First-principles data

With ωB97M-V/SMD//B3LYP-D4, we obtain for Si–Cl cleavage through HF-assisted water attack on SiCl(OH)2-Cl in aqueous solution (3 further explicit waters, etchant at 1 mol/L, associative path) (remark: this method missed its lab check) an Eel(reactant complex) − Eel(separated reactants) of -42.5 kJ/mol, an electronic energy of transition state 1 (silicon–oxygen bond formation) referenced to the infinitely separated reactants of -22.1 kJ/mol, a relative electronic energy of the adduct intermediate (separated reactants set to zero) of -41.0 kJ/mol, a TS2 electronic energy referenced to the free reactants (Si-Cl bond-breaking step involving 3 H transfers) of -28.0 kJ/mol and an electronic energy of the product complex relative to the isolated reactants of -79.7 kJ/mol.

With DFT (r2SCAN), we obtain for wurtzite Al0.67Sc0.33N containing 8.33 at.% yttrium relative to total cations ((0001) film at -2% biaxial strain, one quasi-random Al28Sc16Y4N48 cell) (remark: the same calculation in r2SCAN+rVV10 missed its lab check) a square of the thickness-mode electromechanical coupling factor kt of 12.0 %.

With DFT (r2SCAN), we obtain for C on Si's site next to interstitial Cl in diamond cubic Si (space group Fd-3m) (charge +1, C1 symmetry, local vibrational mode: the 3rd highest of 3) an ω_harm of 581 1/cm, a harmonic frequency calculated in the 64-atom host supercell with one k-point of 579 1/cm and a harmonic frequency with ¹³C substituted for ¹²C at the defect C atom of 564 1/cm.

With HSE06 on r2SCAN+rVV10 geometries, we obtain for wurtzite GaN with 16.7% Zn and 8.33% Nb on the cation sublattice (stress-free, one quasi-random Ga36Zn8Nb4N48 cell, uniform polarization reversal through the layered hexagonal structure) (remark: not checked against measurements) a transition-state energy for polarization switching, relative to the initial polar state of 371.0 meV per formula unit.

Calculations on the gas-phase reaction CH3CH(CH3)NCHCHNC(CH2)CH3 → CH3CHNCHCHNC(CH2)CH3 + CH3 with PBE0-D3(BJ) yield a 298 K enthalpy of reaction of 273.0 kJ/mol and a reaction entropy at 298 K and 1 bar of 168 J/(mol K).

With RPBE//rev-vdW-DF2, we obtain for Al(C2H5)3Cl(a) → Al(C2H5)3(a) + Cl(a) on CoAl(110)-Al/Co (remark: this method puts whole depositions too far uphill) a ΔE_rxn (species adsorbed separately) of -0.85 eV.

Calculations on an In atom (neighbours O at 2.05, 2.14, 2.14, 2.15, 2.44 and 2.54 Å; nearest metal Ga at 2.94 Å; 4.66 Å from the defect) at an O vacancy (charge +1; the missing O was bonded to 3 Ga; nearest metals Ga at 1.8 Å, Ga at 2.2 Å, Ga at 2.2 Å, Ga at 2.7 Å and Ga at 3.4 Å) in amorphous InGaO_x (In/Ga = 1/5) with HSE06 on r2SCAN geometries (remark: not checked against measurements; a learned potential made the glass; this method's Ga and In couplings were 30 to 70% too small in two measured radicals; the isotropic part lacks core polarization; this form is never the stable one in HSE06) yield an isotropic hyperfine constant A_iso of ¹¹⁵In of 125 MHz, a ¹¹⁵In A-tensor principal value (smallest by absolute value) of 120 MHz, a ¹¹⁵In HFCC (intermediate-magnitude principal component) of 121 MHz and a principal value of A(¹¹⁵In) with the largest magnitude of 134 MHz.

With r2SCAN+rVV10, we obtain for CF on beta-Si3N4 (0001) having 6.0 NH2/nm² plus 6.0 NH/nm² (coverage 0.67 per nm², intact) (remark: at best metastable, as a reacted form is lower in r2SCAN+rVV10) a shortest adsorbate–surface C–N distance of 1.53 angstrom and a largest change in d(C–F) from the free to the adsorbed molecule of 0.127 angstrom.

Calculations on interstitial N at the coincidence interface of B20 CoSi(001) with TiN(001) (most stable site, one solute atom per 0.77 nm², matched at 4:9 surface cells, rotated by 0°, TiN strained by -2.4% and -2.4%) with DFT (r2SCAN) (remark: an idealized interface, with no sites tried inside the TiN; the host has moments that may be an artifact; the interface was relaxed in a higher electronic state) yield a minimum N-Si distance from the solute of 1.76 angstrom, a minimum N-Co distance from the solute of 1.91 angstrom, a minimum N-Ti distance from the solute of 1.95 angstrom, a net Bader charge of the N solute of -2.00 e and a N solute Voronoi volume of 9.4 Å³.

With DFT (r2SCAN), we obtain for a Ga atom (bonded to 4 O; 3.83 Å from the defect) at an O vacancy holding one H (charge -1; as H on metal; the missing O was bonded to 4 In; nearest metals In at 1.9 Å, In at 2.4 Å, In at 2.7 Å, In at 2.9 Å and In at 3.5 Å) in non-crystalline In–Ga–Zn oxide with [In]:[Ga]:[Zn] = 2:1:1 (remark: such values missed their lab check; a learned potential made the glass; it may ionize in a larger cell; metals trap two of the electrons, and in HSE06 such forms are almost never as stable as charge +1) a C_Q (e²qQ/h) of ⁷¹Ga of 20.3 MHz and a η (EFG) of 0.51.

Calculations on orthorhombic Hf0.5Zr0.5O2 (space group Pbca, antipolar) (clamped to the polar phase's (111) plane at -1% biaxial strain, in its own lowest orientation, one quasi-random Hf16Zr16O64 cell) with r2SCAN+rVV10 yield a Q_Bader(Hf), mean of 2.73 e, a Q_Bader(Zr), mean of 2.69 e and a Q_Bader(O), mean of -1.35 e.

With DD-RSH-CAM, we obtain for a substitutional Pd impurity at the Mg site in MgO (space group Fm-3m, No. 225) a r_min(Pd–O), charge state q = -1 of 2.24 angstrom, a displacement of Pd from the lattice site in charge state -1 of 0.00 angstrom, a r_min(Pd–O), charge state q = -2 of 2.25 angstrom and a displacement of Pd from the lattice site in charge state -2 of 0.23 angstrom.

Calculations on LaAu (space group Pnma, No. 62) (r2SCAN structure, axes b < c < a) with DFT (r2SCAN) yield a resistivity–mean free path product for transport along a, constant-λ approximation of 23.6 ×10⁻¹⁶ Ω m², a ρ₀λ product along b (constant mean free path approximation) of 28.7 ×10⁻¹⁶ Ω m², a ρ₀λ product along c (constant mean free path approximation) of 20.5 ×10⁻¹⁶ Ω m² and a resistivity times electron mean free path (same λ for all states, from the directional mean of the conductivity) of 23.8 ×10⁻¹⁶ Ω m².

With LAK + Landauer transport, we obtain for N at the coherent twin boundary of a Σ3 (111)[1-10] symmetric tilt bicrystal of fcc Rh (interstitial, 1.33 solute atoms per nm²) (remark: the same calculation in r2SCAN missed its lab check on pure metals' clean boundaries; the solute hardly binds there; the solute's site lies off the boundary plane; may not be converged) a solute contribution to the specific grain boundary resistance of 0.0446 fΩ m², an area-specific resistance of 0.112 fΩ m², a 1 − T̄ (T̄ = mean electron transmission probability) of 20.0 % and a Landauer–Büttiker conductance per unit area of 1.791 ×10¹⁵ S/m².

Calculations on the aqueous equilibrium [Au(H2O)2]⁺ ⇌ [Au(OH)(H2O)] + H⁺ with LC-ωPBE-D3(BJ)/SMD//B3LYP-D4 with no outer waters and a literature proton hydration energy (remark: the same calculation in ωB97M-V/SMD missed its lab check; the method's mean absolute error on like measurements is 4.1 log units) yield a pK_a at 25 °C of 4.1.

With ωB97M(2)//PBE0-D3(BJ), we obtain for the gas-phase reaction TaI5 + H2 → TaHI4 + HI (remark: not checked against measurements) a molar enthalpy of reaction, Δ_rH_m, at 298 K of 97.1 kJ/mol.